Formula & Symmetry & System & Method & Volume [Å³/atom] \\
\hline
In2Al3AsP4 & R3m & - & MACE-MPA-0 (machine-learned potential) & 23.4 \\
V$_{2}$TaHfC$_{4}$ & C2/m, #12 & +4.5% strain applied along the [100] axis & PET-MAD-S 1.6 (machine-learned potential) & 10.5 \\
Ga$_{2}$MgGeN$_{4}$ & Amm2, #38 & - & MACE-MPA-0+D3(BJ) (machine-learned potential) & 11.8 \\
VWO$_{4}$ & I4$_{1}$md, #109 & +1.5% strain applied along the [100] axis & DFT (r2SCAN) & 10.6 \\